compound  system  theory  remark  Ga(film)–Rh(electrode) contacts per unit interface area [per nm²]  minimum distance between Ga in the film and Rh in the electrode [Å]  average Ga(film)–Rh(electrode) contact distance [Å]  Sc(film)–Rh(electrode) contacts per unit interface area [per nm²]  minimum distance between Sc in the film and Rh in the electrode [Å]  average Sc(film)–Rh(electrode) contact distance [Å]
a shorted capacitor of wurtzite Ga0.67Sc0.33N (0001) between Rh(111) electrodes  8 cation planes thick, ordered alloy with zigzag chains of the rarer cation, fcc Rh strained to fit the film, abrupt single-domain model, at the interface that the polarization points toward  r2SCAN+rVV10  not checked against measurements  15.3  2.48  2.73  14.1  2.63  3.11